DFT results

1. MgZnSiO4 (Cm, monoclinic): MACE-MPA-0+D3(BJ) (machine-learned potential) (remark: without LO-TO splitting) highest phonon wavenumber at q = 0 (without LO–TO splitting) 777 cm^-1
2. PbMg7S6Se2 (P3m1): SevenNet-l3i5 (machine-learned potential) (remark: without LO-TO splitting) highest phonon wavenumber at q = 0 (without LO–TO splitting) 369 cm^-1
3. Zn5SeTe4 (I-4, tetragonal): Stillinger-Weber (force field) (remark: without LO-TO splitting) highest phonon wavenumber at q = 0 (without LO–TO splitting) 304 cm^-1
4. CdPd2Zn (Fm-3m): optB88-vdW (remark: without LO-TO splitting) highest phonon wavenumber at q = 0 (without LO–TO splitting) 174 cm^-1